First-principles data

Compound & Space group & Method & Result \\
\hline
LiFe6Ge4 & R-3m, rhombohedral & PBE & magnetic moment 0.0 μB/atom \\
Zr3O4S2 & Imm2 & r2SCAN & volume 15 Å³/atom \\
BaSrTe2 & Fm-3m & PBE & formation energy -1.6 eV/atom \\
LiMnP & P4/nmm & r²SCAN+rVV10 & largest atomic moment 3.64 μB; magnetisation 0.96 T \\